r2SCAN predicts that Ag at the Σ9 (111)/(-1-15)[1-10] asymmetric tilt grain boundary in fcc Cu (solute in place of Cu, solute density per area 3.01 nm⁻²) (remark: a lower structure may exist) has a shortest silver-silver distance of 2.53 Å, a closest Ag-Cu approach of 2.69 Å, a net atomic charge of the Ag solute from Bader analysis of -0.06 e and a normal expansion relative to the clean grain boundary of 0.16 Å.
r2SCAN gives the Σ5(310)[001] STGB in fcc Ag a shortest silver-silver distance of 2.65 Å.